Formula & Symmetry & Functional & Remark & Enthalpy of mixing ΔH$_{mix}$ from the Fm$\bar{3}$m end members BaO and SrO [meV per atom] \\
\hline
ordered Ba$_{0.5}$Sr$_{0.5}$O & P4/mmm & PBE+D3(BJ) & doubtful: the cell and its end members may not have kept one structure & 52.80 \\
ordered Ba$_{0.75}$Sr$_{0.25}$O & Pm$\bar{3}$m & rigid-ion Morse (force field) & doubtful: the cell and its end members may not have kept one structure & 26.71 \\